First-principles data

baddeleyite-type HfO$_{2}$, rhodium interstitial ($\mathrm{Rh_{i}}$), charge +2, spin 1/2, about Ci symmetry, nucleus: Hf with 7 O at 2.04 to 2.25 Å and 1 Rh at 2.57 Å, 2.57 Å from the atom with the most spin, mean of 2 alike; r2SCAN on HSE06 geometries (remark: hardly checked against measurements for such a metal; the isotropic part lacks core polarization); ¹⁷⁷Hf Fermi contact hyperfine interaction: -2.62 MHz; dipolar ¹⁷⁷Hf hyperfine coupling constant T (A∥ = a$_{iso}$ + 2T): 0.47 MHz